Simulation summary

Ag3AuCu2Ga4 (space group Amm2)
functional: DFT-LDA
remark: doubtful: it includes the strain energy of another functional's geometry
formation energy referenced to the I4mm phases of Ag2CuGa2 and Au2CuGa2: -12.35 meV/atom